Simulation summary

Compound, Space group, System, Theory, Density of states N(E) averaged over approximately E_F ± 0.4 eV [states/eV per atom]
Mo2GaC MAX phase, P6_3/mmc, -, DFT (PBEsol), 0.573
Ba5InGa2, Fmmm, "Sn substituting for Ga, 1 in 8", DFT (r2SCAN), 1.008